With CCSD(T)//ωB97X-D3(BJ), we obtain for gaseous CuCp(NH3) (name: ammine(cyclopentadienyl)copper) (remark: not checked against measurements; more diffuse functions might bind the anion more) an EA_ad of 0.19 eV and a vertical detachment energy (VDE) of the anion of 0.26 eV.